First-principles data

Crystal; System; Method; Remark; Initial-state contribution to the Zn 1s binding energy shift from the average over Zn atoms in the defect-free film [eV]; Zn 1s binding energy shift in the initial-state approximation, relative to the same atom without the defect [eV]
amorphous In-Ga-Zn oxide (In:Ga:Zn = 3:2:1); "Zn atom (bonded to 4 O; 3.74 Å from the defect) at an O vacancy (charge +2; the missing O was bonded to 1 In, 1 Ga and 1 Zn; nearest metals Ga at 2.2 Å, In at 2.5 Å, Zn at 2.6 Å, In at 3.1 Å and Ga at 3.5 Å)"; r2SCAN meta-GGA; "not checked against measurements; a learned potential made the glass; without the cell's charged background, about 0.2 eV higher per unit of positive charge; with the core hole its sign may differ"; 0.27; 0.15
non-crystalline In-Zn oxide of metal composition In:Zn = 1:2; "Zn atom (bonded to 4 O; 3.43 Å from the defect) at interstitial H (charge -1; as a hydroxyl; nearest metals Zn at 2.3 Å, In at 2.4 Å, Zn at 2.5 Å, Zn at 2.6 Å and In at 3.1 Å)"; r2SCAN meta-GGA; "not checked against measurements; a learned potential made the glass; it may ionize in a larger cell; metals trap two of the electrons, and in HSE06 such forms are almost never as stable as charge +1; includes a lasting rearrangement of the glass; without the cell's charged background, about 0.2 eV higher per unit of positive charge; with the core hole its sign may differ"; 0.19; 0.06
non-crystalline In-Zn oxide of metal composition In:Zn = 1:5; "Zn atom (bonded to 4 O; 3.77 Å from the defect) at an O vacancy (charge +2; the missing O was bonded to 1 In and 3 Zn; nearest metals Zn at 1.7 Å, Zn at 1.9 Å, Zn at 2.5 Å, In at 2.7 Å and Zn at 3.3 Å)"; r2SCAN meta-GGA; "not checked against measurements; a learned potential made the glass; includes a lasting rearrangement of the glass; without the cell's charged background, about 0.2 eV higher per unit of positive charge; with the core hole its sign may differ"; 0.33; 0.20
non-crystalline Ga-Zn oxide of metal composition Ga:Zn = 1:5; "Zn atom (bonded to 4 O; 2.51 Å from the defect) at interstitial H (charge +1; as a hydroxyl; nearest metals Zn at 2.3 Å, Zn at 2.5 Å, Zn at 2.5 Å, Zn at 2.6 Å and Zn at 2.7 Å)"; r2SCAN meta-GGA; "not checked against measurements; a learned potential made the glass; without the cell's charged background, about 0.2 eV higher per unit of positive charge; with the core hole its sign may differ"; -0.19; 0.27
amorphous In-Ga-Zn oxide (In:Ga:Zn = 2:1:3); "Zn atom (bonded to 4 O; 3.68 Å from the defect) at an O vacancy (charge 0; the missing O was bonded to 2 In, 1 Ga and 1 Zn; nearest metals In at 1.7 Å, Zn at 1.9 Å, Ga at 2.1 Å, In at 2.7 Å and Zn at 3.7 Å)"; r2SCAN meta-GGA; "not checked against measurements; a learned potential made the glass; with the core hole its sign may differ"; 0.00; 0.07
non-crystalline Ga-Zn oxide of metal composition Ga:Zn = 1:2; "Zn atom (bonded to 3 O; to 4 O without the defect; 1.71 Å from the defect) at an O vacancy (charge 0; the missing O was bonded to 1 Ga and 3 Zn; nearest metals Zn at 1.6 Å, Zn at 1.7 Å, Ga at 1.8 Å, Zn at 2.3 Å and Zn at 3.5 Å)"; r2SCAN meta-GGA; "not checked against measurements; a learned potential made the glass; with the core hole its sign may differ"; 0.56; 0.33
amorphous Ga-Zn oxide (Ga:Zn = 1:1); "Zn atom (bonded to 4 O; 3.03 Å from the defect) at interstitial H (charge +1; as a hydroxyl; nearest metals Ga at 2.3 Å, Ga at 2.3 Å, Zn at 2.4 Å, Ga at 2.7 Å and Zn at 3.0 Å)"; r2SCAN meta-GGA; "not checked against measurements; a learned potential made the glass; includes a lasting rearrangement of the glass; without the cell's charged background, about 0.2 eV higher per unit of positive charge; with the core hole its sign may differ"; 0.44; -0.04
non-crystalline Ga-Zn oxide of metal composition Ga:Zn = 2:1; "Zn atom (bonded to 4 O; to 5 O without the defect; 3.93 Å from the defect) at an O vacancy (charge 0; the missing O was bonded to 3 Ga; nearest metals Ga at 1.3 Å, Ga at 1.8 Å, Ga at 2.9 Å, Zn at 3.4 Å and Ga at 3.5 Å)"; r2SCAN meta-GGA; "not checked against measurements; a learned potential made the glass; includes a lasting rearrangement of the glass; with the core hole its sign may differ"; 0.62; 0.79